Calculated properties

amorphous Zr2Al2O7, reaction Zr-O + NH3 → Zr-NH2 + H-O of one molecule with one Zr-O bond, at one 2.17 Å bond picked as typical, with the attacked Zr bonded to 8 O, and the leaving O to 1 Al and 2 Zr at angles of 97° and 112° to the bond | r2SCAN on r2SCAN+rVV10 geometries (remark: the same calculation in r2SCAN+rVV10 missed its lab check on reaction energies; a learned potential made the glass; other bonds change too; the search is unsure in glasses with a metal; the attacked bond doesn't fully break) | E(product) − E(empty glass) − E(free molecule) 2.85 eV
otherwise unpassivated Ge(001)-(2×1), reaction PH* → P* + H* (decomposition of an adsorbed fragment; the group's H moves to a surface Ge atom that is bonded to its site) bridging neighbouring atoms of two dimers in one row (Ge and Ge), surface cell area 2.56 nm² | HSE06-D3(BJ)//r2SCAN+rVV10 (remark: not checked against measurements; other bonds change too; the surface rearranged as it relaxed) | ΔE<sub>rxn</sub> 0.16 eV
reaction SiF* → F* + Si* on Si-terminated tetragonal WSi2(112) precovered with 12.1 O per nm², 1.24 nm² surface supercell | RPBE//rev-vdW-DF2 (remark: not checked against measurements; the surface itself rearranges; the layer rearranges into a higher form than its reference, and a lower one may exist; an adsorbed state may be short-lived; may include a further rebuilding of the surface) | energy of reaction with all species adsorbed separately -0.38 eV
the reaction Al(iPr-amd)(C2H5)* → Al(iPr-amd)* + C2H5* on Al/Cu-terminated θ-CuAl2(101), iPr-amd: N,N'-diisopropylacetamidinate | RPBE//rev-vdW-DF2 (remark: this method puts whole depositions too far uphill) | energy of reaction with all species adsorbed separately -0.23 eV
low-density non-crystalline SiO<sub>2</sub>, reaction Si-O + HCl → Si-Cl + H-O of one molecule with one Si-O bond, one bond selected for low E<sub>TS</sub>, r = 1.62 Å, CN(attacked Si) = 4 O, CN(leaving O) = 2 Si, θ(Si–O–Si) = 129° | r2SCAN on r2SCAN+rVV10 geometries (remark: the same calculation in r2SCAN+rVV10 missed its lab check on reaction energies; the glass is a bond-switching model; the attacked bond doesn't fully break) | E(product) − E(empty glass) − E(free molecule) 0.69 eV
cyclo[CH(SiCl<sub>2</sub>)CHCHCHCH]* → cyclo[CH(SiCl)CHCHCHCH]* + Cl* on Si/Ti-terminated Ti<sub>5</sub>Si<sub>3</sub>(0001) | r2SCAN+rVV10//rev-vdW-DF2 (remark: not checked against measurements; run without spin, with rev-vdW-DF2's change with spin added; the program warned about an electronic state) | energy of reaction with all species adsorbed separately -1.20 eV
the reaction SiH3CH3* → CH3* + SiH3* on Si-terminated IrSi(011) (axes b < a < c) precovered with 2.5 CH2CHCH2 per nm², 1.57 nm² cell | rev-vdW-DF2 (remark: not checked against measurements; the layer rearranges into a higher form than its reference, and a lower one may exist) | energy of reaction with all species adsorbed separately -1.42 eV
HI(ads) → H(ads) + I(ads) over Rh(111) at 3.0 nm⁻² PF<sub>3</sub> precoverage, 1.01 nm² surface supercell | optB88-vdW//rev-vdW-DF2 (remark: not checked against measurements) | energy of reaction with all species adsorbed separately -1.79 eV
the reaction CH3CHCH* → CH3CCH* + H* on Si-terminated Mo5Si3(110) | optB88-vdW//rev-vdW-DF2 (remark: not checked against measurements) | energy of reaction with all species adsorbed separately -0.39 eV
amorphous La2Si2O7, reaction Si-O + H2 → Si-H + H-O of one molecule with one Si-O bond, lowest found in a search over such bonds | rev-vdW-DF2 on r2SCAN+rVV10 geometries (remark: the same calculation in r2SCAN+rVV10 missed its lab check on reaction energies; a learned potential made the glass; the search is unsure in glasses with a metal) | E(product) − E(empty glass) − E(free molecule) 0.38 eV
the reaction SiHCl3* → SiHCl2* + Cl* on Si-terminated NiSi2(111) precovered with 8.7 Cl per nm², 1.15 nm² cell | r2SCAN+rVV10//rev-vdW-DF2 (remark: not checked against measurements; the surface itself rearranges; the layer rearranges into a higher form than its reference, and a lower one may exist; an adsorbed state may be short-lived) | energy of reaction with all species adsorbed separately 2.07 eV
Si(111)-(2×2) adatom and rest-atom structure, clean, etch step ClF3(g) → ClF2 (on 1 Si) + F (on 1 Si) (ClF3 breaking its Cl-F bond), surface unit cell of 1.54 nm² | HSE06-D3(BJ)//r2SCAN+rVV10 (remark: not checked against measurements) | reaction energy from the separated reactants to the product -6.78 eV
cyclo[C(CH<sub>2</sub>CH<sub>3</sub>)CH<sub>2</sub>CH<sub>2</sub>CHCH](ads) → EtCpH(ads) + H(ads) on iridium(100), EtCpH: 1-ethylcyclopentadiene | RPBE//rev-vdW-DF2 (remark: not checked against measurements) | energy of reaction with all species adsorbed separately -0.73 eV
(100)-oriented Si<sub>0.5</sub>Ge<sub>0.5</sub> with a 2×1 surface whose dimer atoms each carry one Cl, etch step (*Ge)2SiCl2 → the surface without it + SiCl2(g) (SiCl2 leaving; once the site has reacted with 1 HCl), at the Si that starts bonded to Cl at 2.05, Cl at 2.07, Ge at 2.40 and Ge at 2.41 Å, whose 2.41 Å bond breaks, whose 2.40 Å bond breaks, 1.22 nm² cell | RPBE//r2SCAN+rVV10 (remark: r2SCAN+rVV10 missed its lab check on desorption; includes the strain of a crowded layer; one random arrangement of the alloy) | rxn energy (to sep. products) 0.68 eV | desorption energy of the gas-phase product -0.26 eV
splitting of chemisorbed CH<sub>3</sub>CH(CH<sub>3</sub>)NCHCH into adsorbed CH<sub>3</sub>C(CH<sub>3</sub>)NCHCH and a hydrogen adatom on Al-terminated NiAl(100) | RPBE//rev-vdW-DF2 (remark: not checked against measurements) | energy of reaction with all species adsorbed separately 0.33 eV
the reaction HCOOH* → HCOO* + H* on Ru(0001) precovered with 1.9 chd per nm², 1.59 nm² cell, chd: 1,3-cyclohexadiene | optB88-vdW//rev-vdW-DF2 (remark: not checked against measurements) | energy of reaction with all species adsorbed separately -1.06 eV
bare (11-20) face of 4H-SiC, etch step CH2F2(g) → CH2 (on 1 Si) + 2 F (each on 1 Si) (CH2F2 breaking its C-F bond), surface unit cell of 1.07 nm² | RPBE//r2SCAN+rVV10 (remark: not checked against measurements; its electronic state is in doubt) | reaction energy from the separated reactants to the product -2.30 eV
the reaction Hf(CH3O)(MeCp)2(CH3)* → Hf(cyclo[C(CH2)CHCHCHCH])(CH3O)(MeCp)(CH3)* + H* on Si-terminated HfSi(210) (axes b < c < a) | RPBE//rev-vdW-DF2 (remark: this method puts whole depositions too far uphill; an adsorbate's ring lies on the surface, and has nearly left its metal) | energy of reaction with all species adsorbed separately 0.48 eV
the reaction Ti(CH3)Cl3* + H* → TiCl3* + CH4* on Si/Ti-terminated C54-TiSi2(131) (axes a < b < c) | optB88-vdW//rev-vdW-DF2 (remark: this method puts whole depositions too far uphill) | energy of reaction with all species adsorbed separately -1.26 eV
SiH<sub>2</sub>Cl<sub>2</sub>* → SiH<sub>2</sub>Cl* + Cl* on Co/Si-terminated CoSi(100) with 3.4 preadsorbed CH<sub>2</sub>CHCH<sub>2</sub> per nm², 1.17 nm² surface supercell | r2SCAN+rVV10//rev-vdW-DF2 (remark: not checked against measurements; the layer rearranges into a higher form than its reference, and a lower one may exist; an adsorbed state may be short-lived; it may split as it lands; the slab's lower magnetic state isn't used) | energy of reaction with all species adsorbed separately -0.56 eV
reaction HfCp(NH)* → Hf(NH)* + (Cp)* on Hf/N-terminated HfN(100) | optB88-vdW//rev-vdW-DF2 (remark: this method puts whole depositions too far uphill) | energy of reaction with all species adsorbed separately 0.95 eV
the reaction SiBr3Cl* → SiBr3* + Cl* on Sc/Si-terminated ScSi(010) (axes c < a < b) | rev-vdW-DF2 (remark: not checked against measurements) | energy of reaction with all species adsorbed separately -1.25 eV
α-Al<sub>2</sub>O<sub>3</sub>(0001) hydroxylated to 15.3 bridging OH/nm², reaction O-H* + SnMe(NMe2)3 → O-SnMe(NMe2)2* + HNMe2 (first ligand exchange), 1.37 nm² surface cell | HSE06-D3(BJ)//r2SCAN+rVV10 (remark: not checked against measurements; other bonds change too) | final-state energy with the by-product desorbed, referenced to the isolated reactants -1.50 eV
glassy GeSe<sub>2</sub>, reaction Ge-Se + H2S → Ge-SH + H-Se of one molecule with one Ge-Se bond, at one 2.39 Å bond picked as typical, with the attacked Ge bonded to 4 Se, and the leaving Se to 1 Se and 1 Ge at an angle of 102° to the bond | PBE0-D3(BJ) on r2SCAN+rVV10 geometries (remark: the same calculation in r2SCAN+rVV10 missed its lab check on reaction energies; a learned potential made the glass; includes a lasting rearrangement of the glass) | E(product) − E(empty glass) − E(free molecule) 0.38 eV
elementary step Al(CH<sub>3</sub>)<sub>3</sub>* → Al(CH<sub>3</sub>)<sub>2</sub>* + CH<sub>3</sub>* on CoAl(110) (Al/Co termination) precovered with 3.3 PF<sub>3</sub> per nm², 0.91 nm² surface supercell | r2SCAN+rVV10//rev-vdW-DF2 (remark: this method puts whole depositions too far uphill; it may split as it lands; an adsorbed state may be short-lived; the slab's lower magnetic state isn't used) | energy of reaction with all species adsorbed separately -1.04 eV
the reaction H2* → 2 H* on Ni/Si-terminated NiSi(111) precovered with 6.9 Cl per nm², 1.16 nm² cell | optB88-vdW//rev-vdW-DF2 (remark: not checked against measurements; the layer rearranges into a higher form than its reference, and a lower one may exist) | energy of reaction with all species adsorbed separately 0.16 eV
H<sub>2</sub>O(ads) → OH(ads) + H(ads) on Mo(321) at an I precoverage of 6.3 nm⁻², 1.11 nm² surface supercell | RPBE//rev-vdW-DF2 (remark: not checked against measurements) | energy of reaction with all species adsorbed separately -0.99 eV
elementary step AlH<sub>2</sub>Cl* → AlH<sub>2</sub>* + Cl* at the Al/Ru-terminated (110) surface of RuAl | RPBE//rev-vdW-DF2 (remark: this method puts whole depositions too far uphill) | energy of reaction with all species adsorbed separately 1.07 eV
the reaction SiF* + H* → HF* + Si* on Co/Si-terminated CoSi2(110) | rev-vdW-DF2 (remark: not checked against measurements) | energy of reaction with all species adsorbed separately 1.81 eV
Ta(CH<sub>3</sub>)(NH<sub>3</sub>)Cl<sub>2</sub>(ads) → Ta(CH<sub>3</sub>)Cl<sub>2</sub>(ads) + NH<sub>3</sub>(ads) on ε-TaN(10-11) (N termination) | rev-vdW-DF2 (remark: this method puts whole depositions too far uphill) | energy of reaction with all species adsorbed separately -0.54 eV
reaction Al(N(CH3)2)(acac)* → Al(N(CH3)2)* + acac* on Al-terminated Ni2Al3(10-11), acac: acetylacetonate | rev-vdW-DF2 (remark: this method puts whole depositions too far uphill) | energy of reaction with all species adsorbed separately 0.27 eV
surface reaction AlH(CH<sub>3</sub>O)* → AlH* + CH<sub>3</sub>O* over Al-terminated D0_23-ZrAl<sub>3</sub>(110) | optB88-vdW//rev-vdW-DF2 (remark: this method puts whole depositions too far uphill) | energy of reaction with all species adsorbed separately 0.19 eV